Calculated properties

Compound  System  Theory  Remark  Result
the reaction HCOOH* → HCOO* + H* on Ru(10-15) precovered with 1.8 acac per nm²  1.69 nm² cell, acac: acetylacetonate  RPBE//rev-vdW-DF2  not checked against measurements  energy change of the surface reaction, each species adsorbed on its own -1.33 eV
step in which adsorbed RuO(OH) and adsorbed H react to give adsorbed RuO and adsorbed H₂O on Al/Ru-terminated RuAl(110)  -  RPBE//rev-vdW-DF2  this method puts whole depositions too far uphill  energy change of the surface reaction, each species adsorbed on its own 0.66 eV
non-crystalline SiOₓ of composition x = 1.75 (Si₄₀O₇₀ cell)  reaction Si-Si + NH3 → Si-NH2 + H-Si of one molecule with one Si-Si bond, Si–Si bond of 2.3 Å selected to give a low product energy, with 3 O and 1 Si around the attacked Si and 3 O plus 1 Si on the leaving Si, at angles of 110°, 110° and 111° to the bond  PBE0-D3(BJ) on r2SCAN+rVV10 geometries  the same calculation in r2SCAN+rVV10 missed its lab check on reaction energies; the glass is a bond-switching model  energy of reaction from the separated gas molecule and glass, negative when energetically favored -0.83 eV
dissociation of adsorbed CH₃CH₂I into adsorbed CH₃CHI and H on CH₂CHCH₂-precovered Ir(111) (2.9 CH₂CHCH₂ per nm²)  supercell area of 1.03 nm²  r2SCAN+rVV10//rev-vdW-DF2  not checked against measurements  energy change of the surface reaction, each species adsorbed on its own -0.30 eV
β-Si3N4(0001) with 6.0 NH2 and 6.0 NH per nm²  reaction N-Si(SiCl3)Cl2* + NH2 → N-Si(SiCl3)Cl(NH2)* + Cl (ligand's substitution by a radical; following N-H* + Si2Cl6 → N-Si(SiCl3)Cl2* + HCl; the grafted Si is bonded to one NH of the surface; SiCl3 = trichlorosilyl), 1.50 nm² cell  rev-vdW-DF2//r2SCAN+rVV10  not checked against measurements; a state is metallic, and so sensitive to the k-mesh  net energy change for adsorption plus surface reaction, starting from separated reactants and excluding product desorption -1.61 eV; ΔE_des (gaseous product) 1.61 eV
N₂O* dissociation into NO* + N* on the Mo(110) surface at an acac coverage of 2.3 nm⁻²  1.75 nm² cell, acac: acetylacetonate  r2SCAN+rVV10//rev-vdW-DF2  not checked against measurements; the layer rearranges into a higher form than its reference, and a lower one may exist; an adsorbed state may be short-lived; it may split as it lands; the layer has a lower arrangement that the search missed  energy change of the surface reaction, each species adsorbed on its own -2.12 eV
bond scission of adsorbed CH₃CH₂CHCH₂ that gives CH₃CHCHCH₂* and H* on rhodium (100)  -  RPBE//rev-vdW-DF2  not checked against measurements  energy change of the surface reaction, each species adsorbed on its own -0.36 eV
Ge(110), with one F on each top Ge atom  etch step F(g) → F (on the site's own Ge), with the surface's Ge-Ge (the named bond) parted (the first reaction of F• near the Ge-Ge chain bond of (*Ge)(*GeF)GeF2; once the site has reacted with 1 F2), 1.36 nm² cell  rev-vdW-DF2//r2SCAN+rVV10  not checked against measurements  reaction energy referenced to the separated reactants -3.41 eV
CHCHCH* → C₂H₂* + CH* on the Al/Cu-terminated η2-CuAl(001) surface, indexed with b < c < a  -  optB88-vdW//rev-vdW-DF2  not checked against measurements  energy change of the surface reaction, each species adsorbed on its own 0.53 eV
reaction Ti(CH3)2(Cp)* → Ti(CH3)2* + (Cp)* on N/Ti-terminated TiN(100)  -  rev-vdW-DF2  this method puts whole depositions too far uphill  energy change of the surface reaction, each species adsorbed on its own 1.19 eV
amorphous SiOCN with 11% H (modelled as Si40O40N18C10H14)  reaction Si-C + H2S → Si-SH + H-C of one molecule with one Si-C bond, at one 1.88 Å bond picked as typical, with the attacked Si bonded to 2 O, 1 N and 1 C, and the leaving C to 2 H and 2 Si at angles of 106°, 106° and 129° to the bond  r2SCAN+rVV10  this method missed its lab check on reaction energies; the glass is a bond-switching model  energy of reaction from the separated gas molecule and glass, negative when energetically favored 1.23 eV
amorphous SiO2 with 4.1 OH per nm²  etch step (*O)2Si(OH)2 + HF(g) + NH3(g) → (*O)2SiF(OH) + H2O(g) + NH3(g) (HF replacing OH, with NH3 as the proton's relay), at a site where one Si atom starts bonded to O at 1.60, O at 1.63, O at 1.64, O at 1.64 Å, 1.45 nm² cell  ωB97M-V//r2SCAN+rVV10  not checked against measurements; one patch of a glass that a learned potential made; one site of one small amorphous model; the surface is metastable, as it has a lower form  E_rxn, isolated reactants to isolated products -0.23 eV; reaction energy from the separated reactants to the separated products, at the best site found -0.29 eV; energy change from the separated reactants to the products as adsorbed, desorption not included -1.12 eV; E_des of both gaseous products 0.88 eV